Calculated properties

Q: What does DFT (r2SCAN) give for an O vacancy with one extra H atom near the interface between (001)-oriented bixbyite In2O3 and an amorphous Al2O3 overlayer (0.0 Å away from interface 1, within the bixbyite In2O3) (remark: one site in one model; the passivant doesn't stay bonded at the defect; a nearby site is lower; a lower state of another sort isn't counted; the same calculation in HSE06 missed its lab check)?
A: The E(+3/+1) − EV in bixbyite In2O3 is 1.13 eV.